PBEsol + Landauer transport gives the L12 Al3Sc(111) / 7 atomic planes of Ta-terminated rock-salt TaN(111) / L12 Al3Sc(111) junction (bottom layer first, near-coincidence cell with 4, 13 and 4 surface unit cells, strain no more than 2.1%, twist angles between neighbouring crystals' close-packed directions θ1 = 14°, θ2 = 14°, leads mutually twinned) (remark: the same calculation in r2SCAN missed its lab check on sharp joins of pure metals; an idealized interface) a specific resistance of 3.73 fΩ m², an electron reflection coefficient R (mean) of 66.7 % and a Landauer conductance per unit cross-sectional area of 0.1788 ×10¹⁵ S/m².
PBEsol + Landauer transport predicts that the asymmetric 25.9° tilt grain boundary about [111], (-9 16 -7)/(-1 1 0) in fcc Cu (remark: the same calculation in r2SCAN missed its lab check; a form of nearly equal energy has another resistance) has a specific resistance of 0.174 fΩ m², an electron reflection coefficient R (mean), (9̄ 16 7̄) side incidence of 15.0 %, an electron reflection coefficient R (mean), (1̄ 1 0) side incidence of 18.3 % and a Landauer conductance per unit cross-sectional area of 0.9601 ×10¹⁵ S/m².
LAK + Landauer transport gives the asymmetric 40.5° grain boundary (5 -14 3)/(-5 -13 6) (Σ23) in bcc Mo (remark: the same calculation in r2SCAN missed its lab check) a specific resistance of 0.974 fΩ m², an electron reflection coefficient R (mean), (5 1̄4 3) side incidence of 53.7 %, an electron reflection coefficient R (mean), (5̄ 1̄3 6) side incidence of 52.9 % and a Landauer conductance per unit cross-sectional area of 0.5474 ×10¹⁵ S/m².
PBEsol + Landauer transport gives the Σ53 (6-41)[11-2] symmetric tilt grain boundary in CsCl-type RhAl (remark: the same calculation in r2SCAN missed its lab check on pure metals' clean boundaries) a specific resistance of 3.35 fΩ m², an electron reflection coefficient R (mean) of 59.2 % and a Landauer conductance per unit cross-sectional area of 0.1770 ×10¹⁵ S/m².
r2SCAN + Landauer transport gives the fcc Cu (bottom) / fcc Rh (top) interface on (001) planes (listed from the bottom up, coherent, strained by up to 3.1%, close-packed rows parallel) (remark: this method missed its lab check; an idealized interface) a specific resistance of 0.500 fΩ m², a mean electron reflection probability for incidence from the lower Cu of 20.8 %, an average probability that an electron coming from the upper Rh is reflected of 65.5 % and a Landauer conductance per unit cross-sectional area of 0.8620 ×10¹⁵ S/m².
PBEsol + spin-orbit coupling + Landauer transport predicts that the asymmetric 48.9° grain boundary (1 -4 0)/(-10 -2 7) (Σ51) in bcc W (remark: the same calculation in r2SCAN missed its lab check) has a specific resistance of 1.78 fΩ m², an electron reflection coefficient R (mean), (1 4̄ 0) side incidence of 59.5 %, an electron reflection coefficient R (mean), (1̄0 2̄ 7) side incidence of 57.2 % and a Landauer conductance per unit cross-sectional area of 0.3281 ×10¹⁵ S/m².
r2SCAN + Landauer transport predicts that the hcp Ru(0001) / bcc Mo(110) junction (listed from the bottom up, matched at 12:11 surface cells, strained by up to 2%, each crystal's close-packed rows turned from the last one's by 14°) (remark: this method missed its lab check; an idealized interface) has a specific resistance of 0.876 fΩ m², a mean electron reflection probability for incidence from the lower Ru of 62.7 %, an average probability that an electron coming from the upper Mo is reflected of 46.9 % and a Landauer conductance per unit cross-sectional area of 0.6250 ×10¹⁵ S/m².
PBEsol + Landauer transport gives the (11-25)[1-100] symmetric tilt grain boundary in hcp Ti (remark: the same calculation in r2SCAN missed its lab check; a lower structure may exist; may depend on the cell's size; its magnetic state is unsure) a specific resistance of 3.52 fΩ m², an electron reflection coefficient R (mean) of 70.9 % and a Landauer conductance per unit cross-sectional area of 0.2011 ×10¹⁵ S/m².